Within r²SCAN+rVV10, Ba2HgS3 in Pnma is found to have a formation energy of -1.76 eV per atom.
Within Meep, on r²SCAN, Pu6In2C in Fm-3m is found to have a wire-grid extinction ratio at 365 nm of 24.1 dB and a wire-grid transmittance at 365 nm of 65 %.
Ba4In2Te2S5 in P4/mbm was studied in HSEsol, where its formation energy equals -1.71 eV per atom.
In4La3Ge in No. 140 was studied in phonons alone in r²SCAN, at 300 K, where its mean free path of electrons at 300 K in r2SCAN equals 2.3 nm.
GaCd2CuTe4 in No. 121 was studied in r²SCAN+rVV10, where its formation energy equals -0.39 eV per atom.
Within HSE06, cubic double perovskite BiNaRb2F6 is found to have a theoretical least direct gap of 6.50 eV.
Hg2CsBr4 in No. 2 (wavelength: 355, thickness: 2000, diameter: 80, bias: 5, gap: HSE06, bands: semilocal) was studied in AMSET (on r²SCAN's bands), where its mobility of electrons in the photodiode equals 1.4 cm²/(V s) and its mobility of holes in the photodiode equals 0.4 cm²/(V s).
Fe12As5 in No. 155 was studied in r²SCAN+rVV10, where its bulk modulus equals 123 GPa.
Within r²SCAN+rVV10, a (100)-oriented Bi2Ni2Pr surface in No. 129 (no spin) is found to have a surface energy of 0.92 J/m².
Within r²SCAN, tetragonal yttrium oxyfluoride in No. 129 is found to have a density of 5.14 g/cm³, an energy above competing phases of 17 meV/atom and a cohesive energy of 6.81 eV/atom. In experiments on YOF (rhombohedral, R-3m), the density is 5.23 g/cm³ (powder, X-ray density, X-ray diffraction).
In3MgSc4 in No. 139 was studied in r²SCAN+rVV10, where its density equals 5.15 g/cm³, its energy above competing phases equals 16 meV/atom, its cohesive energy equals 3.79 eV/atom and its states at Fermi level equals 0.53 per eV per atom.
La4ThSb5 in I4/m was studied in PBEsol, where its volume equals 33.0 Å³ per atom.